Relaxed structures from a DFT study of the reaction SiH3CH3* → SiH2CH3* + H* on Ni-terminated δ-Ni2Si(100) (axes b < a < c) precovered with 7.6 CH3 per nm²

They can include metastable forms and reference structures, such as a clean host or a free molecule. Learned potentials proposed many of the starting structures, and made any amorphous part.

A slab (C8H24Ni48Si24), relaxed in rev-vdW-DF2 with the first 32 atoms held:
104
Lattice="10.2355 0 0 -0.551 10.2207 0 0 0 25" pbc="T T F"
Ni 0.311 1.679 6
Ni 7.85 4.234 6
Ni 5.154 6.789 6
Ni 2.457 9.344 6
Ni 4.737 0.949 6.646
Ni 2.041 3.504 6.646
Ni 9.58 6.059 6.646
Ni 6.883 8.614 6.646
Si 9.008 0.055 6.872
Si 6.311 2.61 6.872
Si 3.615 5.165 6.872
Si 0.918 7.72 6.872
Si 2.542 1.332 7.232
Si -0.155 3.887 7.232
Si 7.384 6.443 7.232
Si 4.687 8.998 7.232
Ni 8.507 2.226 7.459
Ni 5.81 4.782 7.459
Ni 3.114 7.337 7.459
Ni 0.417 9.892 7.459
Ni 6.777 0.401 8.104
Ni 4.081 2.956 8.104
Ni 1.384 5.511 8.104
Ni 8.923 8.067 8.104
Ni 0.762 2.154 8.508
Ni 8.3 4.709 8.508
Ni 5.604 7.264 8.508
Ni 2.907 9.819 8.508
Ni 9.268 0.329 9.154
Ni 6.571 2.884 9.154
Ni 3.874 5.439 9.154
Ni 1.178 7.994 9.154
Si 4.986 1.214 9.364
Si 2.29 3.769 9.364
Si 9.829 6.325 9.364
Si 7.133 8.879 9.364
Si 8.742 2.475 9.786
Si 6.046 5.03 9.783
Si 3.349 7.585 9.786
Si 0.653 10.14 9.783
Ni 2.777 1.585 9.978
Ni 0.08 4.139 9.974
Ni 7.62 6.695 9.978
Ni 4.922 9.25 9.973
Ni 7.196 0.843 10.555
Ni 4.499 3.399 10.559
Ni 1.803 5.953 10.555
Ni 9.341 8.51 10.559
Ni 0.374 1.74 10.98
Ni 7.91 4.296 10.982
Ni 5.216 6.85 10.98
Ni 2.517 9.406 10.982
Ni 4.699 0.924 11.621
Ni 1.998 3.483 11.621
Ni 9.542 6.034 11.621
Ni 6.84 8.594 11.621
Si 6.251 2.549 12.094
Si 3.551 5.103 12.097
Si 0.858 7.66 12.093
Si 8.394 10.213 12.097
Ni 8.499 2.213 12.219
Ni 5.793 4.763 12.217
Ni 3.106 7.323 12.219
Ni 0.401 9.873 12.217
Si 2.546 1.357 12.401
Si -0.144 3.918 12.398
Si 7.388 6.467 12.401
Si 4.698 9.028 12.398
Ni 4.084 2.983 12.95
Ni 8.926 8.094 12.95
Ni 6.797 0.451 12.956
Ni 1.404 5.562 12.956
C 1.843 0.604 14.054
H 8.696 2.297 14.098
C 9.404 3.174 14.061
H 5.955 4.852 14.083
C 6.684 5.714 14.053
H 3.305 7.405 14.098
C 4.011 8.284 14.061
H 0.565 9.962 14.083
H 2.716 0.258 14.623
H 1.352 1.418 14.6
H 0.051 2.851 14.63
H 8.9 3.985 14.601
H 7.556 5.367 14.622
H 6.194 6.529 14.599
H 4.894 7.963 14.63
H 3.505 9.093 14.6
C 6.748 0.579 14.9
C 3.945 2.941 14.889
C 1.355 5.691 14.9
C 8.786 8.05 14.889
H 6.818 1.633 15.211
H 2.897 3.043 15.206
H 1.427 6.744 15.211
H 9.198 7.096 15.25
H 7.739 8.152 15.206
H 7.609 0.016 15.29
H 5.816 0.155 15.3
H 4.357 1.988 15.251
H 4.53 3.774 15.312
H 2.216 5.127 15.29
H 0.423 5.267 15.301
H 9.371 8.882 15.313
